First-principles data

An N atom (in H3N2; bonded to H and N, and to Ga of the surface) of the adsorbed product of the step N2H4 → NHNH2* + H* (N2H4 dissociates at a bond to H) on GaN(10-10) (clean surface) (coverage 1.01 per nm²) was studied in PBEsol ΔSCF on r2SCAN+rVV10 geometries (remark: its lab check passed, but had no case like this; the product may have lower forms), where its N 1s binding energy (referenced to the vacuum level of the adsorbate-free surface, calibrated to one measured line) equals 403.84 eV and its nitrogen 1s core-electron binding energy shift (ΔCEBE) from the same level in the substrate equals 1.76 eV. The removal of one surface atom as AuH(g) on initially bare Au(100), after adsorbing 23.8 H per nm² (1.34 nm² cell) was studied in rev-vdW-DF2//r2SCAN+rVV10 (remark: not checked against measurements; a rebuilt layer, which a real surface needn't reach; an upper bound), where its energy of removal at the most favourable site found, using surface ligands where any are needed equals 2.11 eV. The Sc_C defect in 4H-silicon carbide (4H polytype, hexagonal (h) C site, charge +3, 2 unpaired electrons, Sc relaxed off the site, like an interstitial beside a vacancy, no free-carrier scattering, 1e20 defects/cm³, averaged over directions) was studied in HSE06 (partly with r2SCAN force constants) + T-matrix and Boltzmann transport (remark: the same calculation in r2SCAN missed its lab check on dopants that give free carriers; the defect's scattering is probably a little low; leaves out scattering by the defect's spin or reorientation; from a small supercell, whose images affect the defect strongly), where its phonon thermal conductivity at 300 K with mean free paths limited to 20 nm by boundary scattering equals 20.8 W m-1 K-1, its phonon thermal conductivity at 300 K with mean free paths limited to 100 nm by boundary scattering equals 37.9 W m-1 K-1 and its phonon thermal conductivity at 300 K with mean free paths limited to 1000 nm by boundary scattering equals 62.1 W m-1 K-1. Within PBE0-D3(BJ)/SMD//B3LYP-D4 with 12 explicit outer waters, the ligand exchange [Ge(H₂O)₄]²⁺ + C₂H₄NO₂⁻ ⇄ [Ge(C₂H₅NO₂)(OH)(H₂O)]⁺ + 2 H₂O in aqueous medium (ligand, in any protonation state: glycinate) (remark: the same calculation in ωB97M-V/SMD missed its lab check; the method's mean absolute error on like measurements is 3.3 log units) is found to have a log K for binding at 25 °C of 12.7. Within PBEsol ΔSCF on r2SCAN+rVV10 geometries, a Hf atom (in C4H13HfN2O; bonded to 2 N and O, and to 3 O of the surface) of the adsorbed product of the step O-Hf(NMe2)3* + H2O → O-Hf(NMe2)2(OH)* + HNMe2 (earlier: Hf(NMe2)4 binds at O-H and loses NMe2 as HNMe2) on hydroxylated m-HfO₂(001) slab with 7.6 bridge-bonded OH per nm² of surface (coverage 0.95 per nm²) (remark: its lab check passed, but had no case like this; the product may have lower forms; less sure for a transition metal in a compound) is found to have a hafnium 4f7/2 core-electron binding energy shift (ΔCEBE) from the same level in the substrate of -0.59 eV. The Hf_Al–Hf_Al center in theta-alumina (C2/m, no. 12) (charge +1, spin 1/2, on the Al site with 6 O at a mean 1.93 Å and the Al site with 6 O at a mean 1.93 Å, about Cs symmetry, nucleus: Al with 4 O at 1.74 to 1.75 Å, 3.31 Å from the atom with the most spin) was studied in DFT-HSE06 (remark: the isotropic part lacks core polarization), where its aluminum-27 A-tensor principal value closest to zero equals 9.78 MHz, its principal ²⁷Al hyperfine coupling of second-largest magnitude equals 10.1 MHz and its principal ²⁷Al hyperfine coupling of largest magnitude equals 12.5 MHz. The metal atom (of those within 4 Å) whose 1s level changes most at an O vacancy (charge +2) in amorphous phase of In-Ga-Zn-O with 5:1:3 cation stoichiometry was studied in r2SCAN ΔSCF (remark: not checked against measurements; a learned potential made the glass; some sites aren't minima in HSE06; some sites include a lasting rearrangement of the glass), where its 1-sigma scatter of the In 3d core-electron binding energy shift (ΔCEBE) across 13 sites where the atom concerned is indium equals 0.29 eV. Within RPBE, 5-atom Mg cluster on the Ta(110) surface (lowest form found, unreacted with the surface) (remark: the same calculation in r2SCAN+rVV10 missed its lab check) is found to have an energy released per atom when isolated adatoms aggregate into the cluster (positive if exothermic) of 0.00 eV, an energy per atom relative to the bulk metal of -0.38 eV, an E_b/n relative to isolated gas-phase atoms (positive = bound) of 1.72 eV and a splitting energy into 3-atom + 2-atom adsorbed clusters of 0.10 eV. the reactant complex of the gas-phase ligand exchange Pt(CH3)2(cod) + Al(CH3)2Cl → Pt(CH3)(cod)Cl + Al(CH3)3 (singlet; cod: 1,5-cyclooctadiene) was studied in PW6B95-D3(BJ)//ωB97X-D3(BJ) (remark: not checked against measurements), where its ΔH(298 K) relative to separated reactants equals -73.8 kJ/mol. Within transition-state theory with Eckart tunneling on PBE0-D3(BJ)//ωB97X-D3(BJ), the ligand redistribution RhF₆(g) + BCl₃(g) → RhClF₅(g) + BCl₂F(g) (remark: not checked against measurements; in ωB97M-V at 300 °C it's limited by collisions, so only an upper bound; overstated, as the saddle lies below the reactants; the pair may be trapped as a complex) is found to have a log10 k at 100 °C (high-pressure limit, k in cm³ molecule⁻¹ s⁻¹) of -9.6, a log10 k at 200 °C (high-pressure limit, k in cm³ molecule⁻¹ s⁻¹) of -9.6, a log10 k at 300 °C (high-pressure limit, k in cm³ molecule⁻¹ s⁻¹) of -9.6 and a log10 k at 400 °C (high-pressure limit, k in cm³ molecule⁻¹ s⁻¹) of -9.7. wurtzite GaN with Lu on 33.3% of the cation sites ((0001) film at +2% biaxial strain, one quasi-random Ga32Lu16N48 cell, lowest unconstrained path found for polarization reversal in 48 formula units) was studied in r2SCAN+rVV10, where its cell volume per cation at the saddle point equals 26.39 Å3, its axial ratio c/a at the transition state equals 1.517 and its theoretical bandgap energy (at the transition state) equals 1.9 eV. Within DFT-HSE06, the Ag_Sc defect in bixbyite scandium oxide (on the 8a site with 6 O neighbours at a mean 2.12 Å) is found to have a d_NN(Ag–O) at q = +2 of 2.00 Å, an off-center displacement of Ag (charge state +2) of 0.01 Å, a d_NN(Ag–O) at q = +1 of 2.03 Å, an off-center displacement of Ag (charge state +1) of 0.00 Å, a d_NN(Ag–O) at q = 0 of 2.18 Å and an off-center displacement of Ag (charge state 0) of 0.00 Å. Within rev-vdW-DF2//r2SCAN+rVV10, the etch step (*O)SiF3 + HF(g) + NH3(g) → *OH + NH3(g) + SiF4(g) (HF breaking the last Si-O back bond, with NH3 as the proton's relay) on α-cristobalite SiO2(101) with 4.9 single silanols per nm² (1.63 nm² cell) (remark: r2SCAN+rVV10 missed its lab check on barriers; a barrierless path may exist; a higher saddle may lie on the way; a lower path may exist; a proton is already shared or passed in the adsorbed state; the saddle covers only a later part of the step) is found to have an energy barrier from the adsorbed reactants to the transition state of 0.74 eV and a largest forward energy span between any two states of the reaction profile, including desorption of 1.81 eV. Within PW6B95-D3(BJ)//ωB97X-D3(BJ), Rh(C₂H₄)₂(acac) + CH₃CH₂I → Rh(C₂H₄)₂(C₂H₅)(acac)I (gas phase, oxidative addition) (acac: acetylacetonate) (remark: the same calculation in ωB97M-V missed its lab check on transition metals' reaction enthalpies) is found to have a ΔH of reaction at 298 K of -14.6 kJ/mol. interstitial O near the interface of amorphous HfO2 on amorphous InGaZn4O7 (0.1 Å into the amorphous HfO2 from interface 2, bonded to 1 O at charge +2, bonded to 2 Hf + 1 In at charge -2, Fermi level at the VBM of amorphous InGaZn4O7, against O2 molecules) was studied in HISS (remark: one site in one model; not checked against measurements), where its E_form(q = +2) equals -2.68 eV, its E_form(q = +1) equals -1.40 eV and its E_form(q = 0) equals 0.63 eV. a 3-atom rhenium cluster supported on the bare (10-10) surface of wurtzite ZnO (unreacted with the surface) was studied in rev-vdW-DF2 (remark: the same calculation in r2SCAN+rVV10 missed its lab check; rests on an intact structure that is metastable against reacting with the surface; the flat form may be barely stable, or a saddle), where its relative energy of the upright or heaped isomer with respect to the flat-lying isomer equals -0.17 eV. Within ωB97M-V//PBE0-D3(BJ), the gas-phase reaction TiCl4 + NH3 → TiCl3(NH2) + HCl (remark: not checked against measurements) is found to have a reaction Gibbs energy, Δ_rG, at T = 700 K and p = 1 bar of 39 kJ/mol. Within rev-vdW-DF2 with spin-orbit coupling, a CdI₂-type ZnCl₂ layer stacked antiparallel on PtS₂ in the AbC BaC configuration (sites lettered from the bottom, anions in capitals, strained to a common lattice) (remark: not checked against measurements) is found to have a vacuum-aligned VBM (upper-side vacuum as zero, at 0.33 of the Γ-to-K path) of -6.320 eV, a fraction of the VBM state localized on layer 1 from the bottom of 96 %, a fraction of the VBM state localized on layer 2 from the bottom of 4 %, an E_CBM − E_vac(top) at 0.46 of the way from Γ to M of -4.654 eV, a proportion of the conduction-band-edge state localised in layer 1 from the bottom of 99 % and a proportion of the conduction-band-edge state localised in layer 2 from the bottom of 1 %. Within PBEsol on HSE06 geometries, Ga on As's site next to Si on As's site in zinc-blende GaAs (F-43m) (charge +1, spin 1, about Cs symmetry, nucleus: As with 4 Ga at 2.42 to 2.47 Å, 4.03 Å from the atom with the most spin, mean of 2 alike) (remark: the ground state is unsure; a mean over unlike nuclei or directions; not a gapped ground state in this method; the sign means little, as η is near 1) is found to have an arsenic-75 quadrupolar coupling constant C_Q of -23.5 MHz. Within PBEsol on r2SCAN geometries, the K_Al defect in aluminum (Al) (Fm-3m, no. 225) (remark: not checked against measurements) is found to have a solution energy of K relative to bulk K of 2.81 eV. The reaction F(g) → F(surface) on silicon (111) surface, initially bare with a (2×2) adatom and rest-atom structure, with 11.7 × 10¹⁴ F atoms/cm² adsorbed (1.53 nm² cell) was studied in rev-vdW-DF2//r2SCAN+rVV10 (remark: r2SCAN+rVV10 missed its lab check on metals; a rebuilt layer, which a real surface needn't reach), where its mean ΔE_rxn from zero up to this coverage equals -5.61 eV. Within DFT-r2SCAN, rhenium diffusion via vacancies in molybdenum disilicide (MoSi₂) (I4/mmm, no. 139) (on Mo's site, paired with a vacancy of Mo) (remark: this method missed its lab check; may not be converged with the cell's size; a structure wasn't relaxed in its final electronic state; an upper bound) is found to have a Q at fixed vacancy concentration of 6.37 eV. The V_Al–Oᵢ center in Al₅W (P6₃22, no. 182) (vacancy on the 6g Al site) was studied in DFT-r2SCAN (remark: not checked against measurements), where its formation energy relative to the most stable O site in the extreme Al-rich limit, where a native defect has zero formation energy equals 1.48 eV, its formation energy relative to the most stable O site in the extreme W-rich limit, where a native defect has zero formation energy equals 0.95 eV and its ΔE_f relative to the most stable O site (midpoint chemical potentials) equals 1.21 eV. 5-layer WS₂ stacked AbABcBCbCBcBAbA (sites lettered from the bottom, anions in capitals) was studied in optB86b-vdW (remark: not checked against measurements; this method probably binds layers somewhat too strongly), where its areal binding energy per interlayer interface equals 25.26 meV Å⁻². diffusion of the interstitial O along the (131) twin boundary in C54 TiSi2 (with a the shortest axis and c the longest) was studied in DFT-PBEsol (remark: not checked against measurements), where its segregation energy of the defect from the TiSi₂ lattice interior (negative = trapped at the boundary) equals -1.18 eV. The Oᵢ defect in platinum dialuminide (PtAl₂) (Fm-3m, no. 225) (having pushed one Pt off its site) was studied in RPBE (remark: not checked against measurements; a lower pair with a displaced host atom isn't counted), where its formation energy relative to the most stable O site in the extreme Pt-rich limit, where a native defect has zero formation energy equals 0.00 eV, its formation energy relative to the most stable O site in the extreme Al-rich limit, where a native defect has zero formation energy equals 0.97 eV and its ΔE_f relative to the most stable O site (midpoint chemical potentials) equals 0.27 eV. a shorted capacitor of polar (Pca21) Hf0.5Zr0.5O2 (111) between Rh(111) electrodes (6 cation planes thick, ordered alloy, fcc Rh strained to fit the film, abrupt single-domain model, polarization counted from cubic fluorite, with 1/2 F added for each outermost cation at its top interface, polarized away from the top interface) was studied in TASK on r2SCAN+rVV10 geometries (remark: the same calculation in HSE06 missed its lab check), where its conduction-band offset from the electrode Fermi level (P away from the interface) equals 2.47 eV, its n-type SBH (polarization into the interface) equals 2.60 eV, its depth of the valence-band maximum below the electrode Fermi level (P away from the interface) equals 2.88 eV and its p-type Schottky barrier with polarisation pointing towards the interface equals 2.75 eV. Within DFT-PBEsol, indium as a solute on the (111) face of iridium (Ir) (Fm-3m, no. 225) (unreconstructed, with the B step (close-packed, with a triangular microfacet), on the vicinal (332) surface with terraces 12.5 Å wide, one In per 8.1 Å of step) (remark: the same calculation in r2SCAN+rVV10 missed its lab check) is found to have a step binding energy (most stable step site vs. most stable terrace site, positive if the step is favored) of 0.66 eV, a change in step energy per unit length on moving In from the terrace to the step of -81 meV/Å, a log10 of the step-to-terrace site occupancy ratio (most stable site of each, dilute Boltzmann estimate at 25 °C) of 11.2, a log10 of the step-to-terrace site occupancy ratio (most stable site of each, dilute Boltzmann estimate at 200 °C) of 7.0 and a log10 of the step-to-terrace site occupancy ratio (most stable site of each, dilute Boltzmann estimate at 400 °C) of 5.0. the reaction Ru(tmm)(CO)3* → Ru(CH2C(CH)CH2)(CO)3* + H* on Al/Ru-terminated RuAl(110) (tmm: trimethylenemethane) was studied in optB88-vdW//rev-vdW-DF2 (remark: the same calculation in rev-vdW-DF2 missed its lab check; a pose with a barely broken bond is lower), where its intrinsic activation energy of the surface step, from the adsorbed reactant equals 0.40 eV. Within DFT-HSE06, an O vacancy with added H near the interface of HfO2 on GaN(0001) (0.8 Å into the amorphous HfO2 from interface 1, the Ga face, (0001), of GaN against HfO2) (remark: one site in one model; the passivant doesn't stay bonded at the defect; this method missed its lab check) is found to have an isotropic HFCC (69Ga) of the atom with the largest spin population, charge state +2 of 1124.7 MHz. The band of the skeletal bend at C bonded to O, two Ru and W (the 2nd highest in wavenumber of 3 such; one mode per cell) at the reacting site before the step W(CO)5* → W(CO)4* + CO* (earlier: W(CO)6 dissociates at its bond to CO) on uncovered (0001) face of ruthenium (1.0 nm² cell) was studied in r2SCAN+rVV10 (remark: not checked against measurements), where its surface-normal component of the infrared intensity per cell equals 0.0 km/mol. Within DFT-r2SCAN, zirconium nitride (ZrN) (Fm-3m, no. 225) (under a constant hydrostatic tension of 2 GPa, in tension along [111], other stresses relaxed, stress and strain counted from the hydrostatic state) is found to have a σ_true (tension, ε = 15%) of 46.7 GPa and a σ_true (tension, ε = 17.5%) of 53.6 GPa.